{"formula": "bare Ru(0001) surface", "case": "tetrakis(dimethylamido)hafnium adsorbed on a full inhibitor layer of benzenethiol (bound by PhSH → C6H5S* + ½ H2; 1.9 per nm²), less one molecule per cell,, in-plane cell area 1.57 nm²", "xc": "r2SCAN+rVV10", "remark": "the inhibitors move aside, over an unknown barrier", "d(Hf_ads–Ru_surf), shortest [Å]": 2.82, "precursor Hf height relative to the top of the undisturbed layer (highest heavy atom) [Å]": 0.3, "net charge of the adsorbed molecule by Bader charge analysis [e]": 0.04}